WC run on tetragonal Ag2PtY (I4/mmm), (100) surface plane, film thickness 6.0 Å (remark: doubtful: it includes the strain energy of another functional's geometry) finished: specific surface energy = 1.76 J/m²
r²SCAN run on cubic AgInLaSr (F-43m), (110) surface plane, film thickness 5.5 Å finished: specific surface energy = 0.61 J/m²
GGA-PBEsol run on Pb4SnTe5 (I4/mmm), (100) surface, 4.5 Å film finished: specific surface energy = 0.26 J/m²
BEEF-vdW run on orthorhombic AlCe (Cmcm), (110) surface plane, film thickness 8.6 Å (remark: doubtful: it includes the strain energy of another functional's geometry) finished: specific surface energy = 1.18 J/m²
WC run on cubic AlCu2Ti (Fm-3m), (110) surface plane, film thickness 8.4 Å (remark: doubtful: it includes the strain energy of another functional's geometry) finished: specific surface energy = 1.97 J/m²
r2SCAN+D3(BJ) run on tetragonal Cs4O4Rh (I4/m), (100) surface plane, film thickness 4.3 Å (remark: not the ground state) finished: specific surface energy = 0.43 J/m²
HSE06 run on cubic AgAlScZn (F-43m), (110) surface plane, film thickness 9.1 Å (remark: doubtful: it includes the strain energy of another functional's geometry) finished: specific surface energy = 1.15 J/m²
HSE06 run on tetragonal IrV, (101) surface plane, film thickness 8.7 Å (remark: doubtful: it includes the strain energy of another functional's geometry) finished: specific surface energy = 2.36 J/m²
r²SCAN run on tetragonal Cu4Ni4Pt (I4/mmm), (100) surface plane, film thickness 7.6 Å (remark: doubtful) finished: specific surface energy = 2.09 J/m²
PET-OMat-S (machine-learned potential) run on monoclinic Ca2InIr2Sn3 (Cm), (010) surface plane, film thickness 6.5 Å finished: specific surface energy = 0.96 J/m²
r²SCAN run on tetragonal MnTa4 (I4/m), (100) surface plane, film thickness 10.8 Å finished: specific surface energy = 3.05 J/m²
LDA run on tetragonal FeGa5Ru4 (P4/mmm), (101) surface plane, film thickness 11.7 Å (remark: doubtful: it includes the strain energy of another functional's geometry) finished: specific surface energy = 2.66 J/m²